Computed values

PET-MAD-S 1.6 (machine-learned potential) gives Ti2ZrHfN4 in #8 a B0 of 227 GPa.
PBEsol gives SnSi5N8 in #166 a B0 of 274 GPa.